Simulation summary

Y2ScInN4 in Pmm2, No. 25, As_N defect (next to 3 In, 2 Sc and 1 Y), 1 in 16
functional: MS1
remark: doubtful: it includes the strain energy of another functional's geometry
substitution energy E_sub: 2.35 eV

Mg2LaAg in F-43m, No. 216, Au_Mg defect (next to 4 Ag and 4 Mg), 1 in 16
functional: DFT-r2SCAN
substitution energy E_sub: -0.32 eV

ThSi2-type YSi2 in I41/amd, Pd substituting for Si, 1 in 20
functional: DFT-PBEsol
substitution energy E_sub: -2.40 eV

Cs2MgCdP2 in P-4m2, No. 115, In_Cd defect, 1 in 8
functional: DFT-HSE06
substitution energy E_sub: 0.82 eV

W3MoS4Se2Te2 in P3m1, No. 156, Cl_S defect (site 4 of 4), 1 in 16
functional: SevenNet-0+D3(BJ) (machine-learned potential)
substitution energy E_sub: 0.64 eV

B2 PdAl in Pm-3m, Pb substituting for Al, 1 in 16
functional: AM05
remark: doubtful: it includes the strain energy of another functional's geometry
substitution energy E_sub: 2.48 eV

theta-Al2O3, Nb_Al defect (6-fold site), 1 in 12
functional: DFT-r2SCAN
substitution energy E_sub: 3.83 eV

ThIrAl in P31m, No. 157, Ni_Ir defect (next to 3 Al and 6 Th), 1 in 9
functional: DFT-PBEsol
substitution energy E_sub: 0.99 eV